PdTi4S8 (C2/m) by r2SCAN → mean interband ε2 from 800 to 2500 nm 19
Sm3Bi7 (Immm) by r2SCAN+rVV10 → resistivity times mean free path along worst axis 47.7 ×10⁻¹⁶ Ω m²
tetragonal AuPt4Y2Ge3 (P-4m2, No. 115) by r2SCAN → mean Bader basin volume (Y) 15.1 Å³, mean Bader basin volume (Pt) 22.2 Å³, mean Bader basin volume (Au) 20.9 Å³, mean Bader basin volume (Ge) 15.5 Å³
CoSnSb (F-43m) by r2SCAN → shear modulus 27.0 GPa, Young's modulus 74.6 GPa, Poisson ratio 0.38, density 8.40 g/cm³, hydrostatic bulk modulus 105 GPa, universal anisotropy index 2.0
tetragonal Ir9Ta2Zr (P4/mmm, No. 123) by r2SCAN → volume 15.0 Å³/atom
monoclinic Fe2MnCl8 (C2/m, No. 12) by r2SCAN+U+rVV10 → electron mass (along c) 5.6 m_e
hexagonal Pb3Th5 (P6_3/mcm, No. 193) by r2SCAN → volume 32.2 Å³/atom
orthorhombic Al2MnAsO8 (Cmmm, No. 65) by HSE06 → calculated least direct gap 0.30 eV